When Ga₃Pt₁₂Mn [P4/mmm] is calculated with r²SCAN, the Fermi-level density of states is 0.76 per eV per atom. When IrNb₅Ta₆ [Immm] is calculated with r²SCAN, the Fermi-level density of states is 0.93 per eV per atom. We ran r²SCAN on Os₇Ra₂O₁₈ [P1̄] and found that its Fermi-level density of states is 0.31 per eV per atom. We ran r²SCAN on Ca4PdIn3 [P4/mmm] and found that its Fermi-level density of states is 0.49 per eV per atom. We ran r2SCAN+rVV10 on Sn₃AsSe₂ [I4/mmm] and found that its Fermi-level density of states is 0.30 per eV per atom. We ran r²SCAN on MoV₅ [P3̄m1] and found that its Fermi-level density of states is 1.12 per eV per atom. When CuPt₂Si₄ [R3̄m] is calculated with r²SCAN, the Fermi-level density of states is 0.32 per eV per atom. When PtFeHf₂ [P4/mmm] is calculated with r²SCAN, the Fermi-level density of states is 0.58 per eV per atom. We ran r²SCAN on IrMg₂ [Cmcm] and found that its Fermi-level density of states is 0.27 per eV per atom. When InRhAu₂ [P4/mmm] is calculated with r²SCAN, the Fermi-level density of states is 0.23 per eV per atom. When In₄IrEu [Pmma] is calculated with r²SCAN, the Fermi-level density of states is 0.41 per eV per atom. When Zn₂Rh₃Ru [P4/mmm] is calculated with r²SCAN, the Fermi-level density of states is 0.59 per eV per atom. When Co₂Mg₃Sc₂ [Cmmm] is calculated with r²SCAN, the Fermi-level density of states is 0.41 per eV per atom. When ordered MgIn₀.₅Al₀.₅ [I4/mmm] is calculated with r²SCAN, the Fermi-level density of states is 0.36 per eV per atom. When ordered LiHg₀.₂Cd₀.₈ [P4/mmm] is calculated with r²SCAN, the Fermi-level density of states is 0.31 per eV per atom. We ran r²SCAN on ScZnAl [P63/mmc] and found that its Fermi-level density of states is 0.56 per eV per atom.